formula  symmetry  case  theory  result
(010)-oriented orthorhombic La2OS2 surface  Pnma  thickness t = 8.2 Å  PET-MAD-S 1.6 (machine-learned potential)  γ_surf 0.93 J m⁻²
hexagonal RhCo intermetallic  P63/mmc  -  PET-OMat-S (machine-learned potential)  lowest zone-centre optic mode frequency (negative when imaginary) 95.84 1/cm